DFT results

Task: estimate the LDA result for ordered Zr0.5Ti0.5N in C2/m.
Answer: density of states within about 0.4 eV of the Fermi level 0.395 states/eV per atom

Q: What does GGA-PBEsol give for Nb6B3C in Amm2?
A: The density of states within about 0.4 eV of the Fermi level is 0.279 states/eV per atom and the energy of mixing from Nb3B2 and Nb3C2 in the P4/mbm structure is -14.49 meV/atom.

Task: estimate the GGA-PBE result for hafnium at the lanthanum position in rock-salt LaTe in Fm-3m (sublattice concentration 1/16).
Answer: density of states within about 0.4 eV of the Fermi level 0.767 states/eV per atom

Q: What does rev-vdW-DF2 give for a neutral sulfur vacancy in Zr2CS MAX phase in P6_3/mmc (cell size N_atoms = 32) (remark: doubtful)?
A: The density of states within about 0.4 eV of the Fermi level is 0.265 states/eV per atom.